Relaxed structures from a DFT study of Ru on Al's site in Ga7AlAs8 (F-43m)

They can include metastable forms and reference structures, such as a clean host or a free molecule. Learned potentials proposed many of the starting structures, and made any amorphous part.

A periodic cell (Al3As32Ga28Ru, charge -3, net moment 2 μB), relaxed in DD-RSH-CAM:
64
Lattice="0 11.3396 0 -11.3396 0 0 0 0 11.3396" pbc="T T T"
Ga -2.843 2.837 0.005
Al 0 5.678 -0.001
Ga -8.499 8.494 0.005
Al -5.658 11.336 -0.001
As -7.079 1.405 1.402
As -1.422 1.414 1.422
As -4.263 4.243 1.436
As -9.93 4.256 1.401
As -7.093 7.072 1.436
As -1.401 7.083 1.4
As -9.923 9.913 1.422
As -4.252 9.936 1.4
Ga -2.848 0.003 2.847
Ga -0.006 2.837 2.842
Ga -2.841 5.699 2.839
Ga -11.334 8.487 2.848
Ga -5.637 8.495 2.838
Ga -8.499 11.329 2.842
Ga -5.74 2.869 2.881
Ga -8.467 5.595 2.881
As -9.941 1.394 4.245
As -4.207 7.13 4.203
As -4.259 1.435 4.258
As -1.438 4.243 4.263
As -9.9 7.077 4.258
As -7.092 9.898 4.263
As -1.4 9.936 4.252
As -7.016 4.319 4.358
Ga -8.478 2.859 5.601
Ru -5.567 5.767 5.569
Ga -2.84 8.495 5.633
Ga -2.883 2.869 5.741
Ga -11.338 5.662 5.673
Ga -8.467 8.453 5.741
Ga -5.674 11.338 5.674
Al 0.001 11.336 5.657
As -4.36 4.318 7.019
As -7.017 6.976 7.018
As -7.081 1.447 7.08
As -1.402 1.405 7.078
As -9.889 4.255 7.08
As -1.438 7.073 7.092
As -9.93 9.934 7.079
As -4.262 9.897 7.091
Ga -8.487 0.007 8.487
Ga -11.329 2.848 8.486
Ga -5.603 2.856 8.479
Ga -2.882 5.594 8.467
Ga -8.48 5.734 8.478
Ga -5.741 8.454 8.466
Ga -0.006 8.494 8.498
Ga -2.842 11.329 8.498
As -9.915 1.422 9.914
As -4.246 1.393 9.941
As -7.082 4.255 9.888
As -1.401 4.256 9.93
As -9.943 7.09 9.941
As -4.258 7.078 9.899
As -7.08 9.934 9.93
As -1.424 9.912 9.921
Ga -11.337 -0.001 11.334
Ga -8.487 2.848 11.329
Ga -5.673 5.662 11.335
Ga -2.849 8.487 11.334

A periodic cell (Al3As32Ga28Ru, charge -1, net moment 2 μB), relaxed in DD-RSH-CAM:
64
Lattice="0 11.3396 0 -11.3396 0 0 0 0 11.3396" pbc="T T T"
Al -0.001 5.671 0.006
Al -5.665 11.335 0.006
As -7.068 1.435 1.423
As -1.411 1.425 1.415
As -9.9 4.268 1.422
As -4.244 4.264 1.425
As -7.072 7.092 1.424
As -1.412 7.087 1.395
As -9.912 9.924 1.415
As -4.249 9.924 1.395
Ga -8.493 0.009 2.834
Ga -11.326 2.844 2.834
Ga -2.838 5.709 2.846
Ga -5.627 8.498 2.845
Ga 0 8.501 2.821
Ga -2.835 11.336 2.82
Ga -5.665 2.874 2.878
Ga -8.461 5.671 2.878
As -4.242 1.41 4.249
As -1.42 4.251 4.243
As -9.924 7.094 4.249
As -7.084 9.916 4.243
As -1.408 9.929 4.237
As -9.92 1.415 4.257
As -4.28 7.056 4.263
As -7.028 4.307 4.356
Ga -2.845 8.49 5.622
Ga -8.492 2.845 5.664
Ga -2.804 2.805 5.677
Ru -5.654 5.681 5.723
Ga 0 5.666 5.664
Ga -8.531 8.533 5.677
Ga -5.67 11.335 5.665
Al 0 11.335 5.654
As -4.274 4.195 7.017
As -7.141 7.061 7.017
As -7.083 1.417 7.089
As -1.387 1.391 7.093
As -9.92 4.254 7.089
As -1.431 7.083 7.074
As -9.944 9.95 7.093
As -4.252 9.904 7.073
Ga -8.497 0.003 8.506
Ga -11.333 2.838 8.505
Ga -5.637 2.825 8.495
Ga -2.869 5.635 8.453
Ga -8.511 5.7 8.495
Ga -5.702 8.467 8.452
Ga -0.005 8.494 8.497
Ga -2.842 11.33 8.497
As -9.911 1.425 9.93
As -4.253 1.395 9.938
As -7.08 4.256 9.891
As -1.418 4.26 9.918
As -9.941 7.082 9.939
As -4.264 7.073 9.89
As -7.075 9.917 9.919
As -1.416 9.92 9.916
Ga -11.335 0.001 11.337
Ga -2.84 2.839 11.337
Ga -8.483 2.852 11.334
Ga -5.671 5.664 11.332
Ga -8.497 8.496 11.337
Ga -2.843 8.492 11.316

A periodic cell (Al3As32Ga28Ru, charge -2, net moment 3 μB), relaxed in DD-RSH-CAM:
64
Lattice="0 11.3396 0 -11.3396 0 0 0 0 11.3396" pbc="T T T"
Al -0.003 5.672 0.002
Al -5.664 11.333 0.002
As -7.082 1.408 1.395
As -1.419 1.421 1.419
As -4.25 4.25 1.427
As -9.928 4.255 1.395
As -7.086 7.085 1.426
As -1.407 7.081 1.407
As -9.916 9.917 1.418
As -4.255 9.928 1.407
Ga -8.494 -0.001 2.838
Ga -2.84 -0.001 2.839
Ga -11.335 2.841 2.838
Ga -5.709 2.847 2.846
Ga -8.489 5.626 2.846
Ga -11.336 8.496 2.839
Ga -2.854 5.712 2.852
Ga -5.625 8.482 2.852
As -1.428 4.251 4.249
As -7.085 9.908 4.25
As -9.937 1.398 4.254
As -4.251 1.428 4.25
As -7.068 4.267 4.263
As -9.907 7.085 4.251
As -4.274 7.062 4.274
As -1.407 9.929 4.254
Ga -8.486 2.85 5.616
Ga -2.852 8.482 5.624
Ga -2.846 2.847 5.708
Ga -11.338 5.669 5.665
Ru -5.672 5.663 5.671
Ga -8.489 8.49 5.709
Ga -5.667 11.336 5.666
Al -0.003 11.333 5.663
As -7.076 1.438 7.075
As -1.396 1.407 7.081
As -9.899 4.26 7.076
As -4.264 4.268 7.067
As -7.067 7.072 7.066
As -1.427 7.085 7.085
As -9.929 9.94 7.081
As -4.25 9.909 7.085
Ga -8.489 0.014 8.488
Ga -2.839 0 8.495
Ga -11.321 2.846 8.488
Ga -5.617 2.851 8.485
Ga -2.847 5.627 8.488
Ga -8.485 5.72 8.484
Ga -11.335 8.497 8.494
Ga -5.709 8.489 8.487
As -9.918 1.417 9.917
As -4.256 1.399 9.936
As -7.076 4.26 9.898
As -1.396 4.254 9.926
As -9.937 7.079 9.937
As -4.251 7.086 9.907
As -7.081 9.94 9.927
As -1.419 9.916 9.915
Ga -8.489 2.846 11.321
Ga -2.838 2.84 11.335
Ga -5.666 5.669 11.338
Ga -8.495 8.498 11.335
Ga -2.84 8.496 11.336
Ga 0 11.337 11.338

A periodic cell (Al3As32Ga28Ru, charge -1, net moment 2 μB), relaxed in HSE06:
64
Lattice="0 11.3396 0 -11.3396 0 0 0 0 11.3396" pbc="T T T"
Al 0 5.672 0.002
Al -5.664 11.335 0.002
As -7.065 1.438 1.422
As -1.406 1.421 1.417
As -9.899 4.271 1.424
As -4.245 4.255 1.421
As -7.08 7.092 1.421
As -1.416 7.082 1.398
As -9.914 9.931 1.417
As -4.252 9.92 1.399
Ga -8.491 0.014 2.833
Ga -11.322 2.844 2.833
Ga -2.844 5.704 2.844
Ga -5.631 8.493 2.844
Ga -0.007 8.507 2.816
Ga -2.829 11.329 2.817
Ga -5.663 2.872 2.883
Ga -8.463 5.674 2.884
As -4.235 1.404 4.248
As -1.419 4.251 4.24
As -9.933 7.101 4.248
As -7.085 9.917 4.241
As -1.407 9.928 4.246
As -9.918 1.418 4.255
As -4.28 7.055 4.265
As -7.025 4.311 4.36
Ga -2.847 8.491 5.625
Al -11.336 0 5.659
Ga -8.49 2.844 5.665
Ga -2.812 2.815 5.676
Ru -5.651 5.686 5.723
Ga -0.001 5.664 5.664
Ga -8.521 8.523 5.675
Ga -5.671 11.335 5.662
As -4.281 4.206 7.023
As -7.13 7.055 7.024
As -7.086 1.41 7.089
As -1.4 1.396 7.088
As -9.925 4.248 7.089
As -1.423 7.089 7.073
As -9.939 9.935 7.088
As -4.248 9.914 7.074
Ga -8.506 -0.001 8.504
Ga -11.337 2.831 8.504
Ga -5.643 2.826 8.491
Ga -2.861 5.638 8.45
Ga -8.51 5.692 8.492
Ga -5.697 8.473 8.452
Ga -0.002 8.495 8.502
Ga -2.841 11.334 8.502
As -9.912 1.425 9.933
As -4.255 1.403 9.935
As -7.075 4.26 9.898
As -1.419 4.255 9.915
As -9.932 7.082 9.934
As -4.261 7.073 9.888
As -7.081 9.917 9.914
As -1.42 9.916 9.918
Ga -2.835 2.833 11.337
Ga -8.483 2.854 11.336
Ga -5.668 5.668 11.336
Ga -8.503 8.502 11.337
Ga -2.844 8.492 11.32
Ga -11.337 11.338 11.335

A periodic cell (Al3As32Ga28Ru, net moment 1 μB), relaxed in HSE06 with forces of up to 0.10 eV/Å left:
64
Lattice="0 11.3396 0 -11.3396 0 0 0 0 11.3396" pbc="T T T"
Ga -2.855 2.839 0.005
Ga -5.674 5.667 0.006
Al -0.008 5.681 0
Ga -8.502 8.485 0.005
Ga -2.831 8.509 0.003
Al -5.66 11.333 0
Ga -0.008 11.332 0.002
As -7.088 1.421 1.424
As -1.42 1.425 1.412
As -9.919 4.253 1.424
As -4.258 4.264 1.44
As -7.076 7.082 1.44
As -1.416 7.09 1.411
As -9.915 9.92 1.412
As -4.251 9.924 1.411
Ga -0.004 2.833 2.839
Ga -2.835 5.693 2.846
Ga -5.647 8.505 2.846
Ga -0.005 8.509 2.823
Ga -8.507 11.336 2.839
Ga -2.831 11.335 2.823
Ga -5.668 2.85 2.87
Ga -8.49 5.672 2.87
As -1.406 9.934 4.242
As -9.94 1.4 4.254
As -4.249 1.402 4.251
As -1.423 4.259 4.252
As -9.939 7.091 4.251
As -4.25 7.091 4.287
As -7.081 9.918 4.252
As -7.088 4.253 4.365
Ru -5.673 5.668 5.627
Ga -5.674 0 5.675
Ga -8.539 2.801 5.687
Ga -2.86 2.855 5.655
Ga -0.001 5.666 5.675
Ga -8.486 8.48 5.655
Ga -2.818 8.523 5.653
Al -0.009 11.332 5.667
As -4.353 4.291 7.037
As -7.05 6.988 7.037
As -7.103 1.402 7.096
As -1.434 1.423 7.086
As -9.938 4.237 7.096
As -1.418 7.095 7.08
As -9.917 9.906 7.086
As -4.245 9.922 7.08
Ga -2.847 0.009 8.513
Ga -5.686 2.833 8.499
Ga -0.015 2.83 8.513
Ga -8.508 5.654 8.499
Ga -2.866 5.687 8.473
Ga -11.332 8.493 8.513
Ga -5.653 8.475 8.473
Ga -8.51 11.325 8.513
As -9.931 1.41 9.928
As -4.268 1.425 9.924
As -7.091 4.249 9.925
As -1.442 4.257 9.915
As -9.916 7.072 9.924
As -4.255 7.086 9.931
As -7.083 9.898 9.915
As -1.419 9.921 9.914
Ga -8.508 2.833 11.337

A periodic cell (Al3As32Ga28Ru, net moment 1 μB), relaxed in DD-RSH-CAM with forces of up to 0.11 eV/Å left:
64
Lattice="0 11.3396 0 -11.3396 0 0 0 0 11.3396" pbc="T T T"
Ga -2.855 2.84 0.006
Ga -5.673 5.666 0.007
Al -0.007 5.679 -0.001
Ga -8.499 8.484 0.006
Ga -2.83 8.509 0.003
Al -5.659 11.331 -0.001
Ga -0.007 11.332 0.003
As -7.083 1.418 1.42
As -1.42 1.426 1.411
As -9.921 4.256 1.42
As -4.257 4.265 1.441
As -7.074 7.082 1.441
As -1.411 7.086 1.407
As -9.913 9.919 1.411
As -4.253 9.928 1.407
Ga -0.004 2.834 2.839
Ga -2.836 5.699 2.847
Ga -5.64 8.503 2.847
Ga -0.003 8.508 2.823
Ga -8.506 11.335 2.838
Ga -2.831 11.336 2.823
Ga -5.668 2.851 2.871
Ga -8.488 5.671 2.871
As -1.401 9.938 4.243
As -9.944 1.395 4.257
As -4.249 1.401 4.251
As -1.423 4.26 4.251
As -9.937 7.09 4.251
As -4.251 7.088 4.293
As -7.079 9.916 4.25
As -7.089 4.25 4.369
Ru -5.677 5.662 5.629
Ga -2.815 8.524 5.649
Ga -8.542 2.797 5.688
Ga -2.861 2.855 5.655
Ga 0 5.665 5.676
Ga -8.484 8.478 5.655
Ga -5.673 11.338 5.676
Al -0.008 11.331 5.668
As -4.355 4.292 7.035
As -7.047 6.985 7.035
As -7.103 1.401 7.097
As -1.43 1.421 7.082
As -9.938 4.236 7.097
As -1.417 7.095 7.079
As -9.918 9.909 7.082
As -4.244 9.922 7.079
Ga -2.847 0.009 8.512
Ga -5.685 2.831 8.499
Ga -0.015 2.83 8.514
Ga -8.507 5.654 8.499
Ga -2.865 5.687 8.472
Ga -11.33 8.492 8.512
Ga -5.652 8.474 8.472
Ga -8.509 11.324 8.514
As -9.93 1.409 9.928
As -4.271 1.422 9.928
As -7.091 4.248 9.925
As -1.439 4.26 9.917
As -9.917 7.068 9.928
As -4.255 7.084 9.932
As -7.079 9.899 9.918
As -1.418 9.92 9.913
Ga -8.508 2.831 11.337
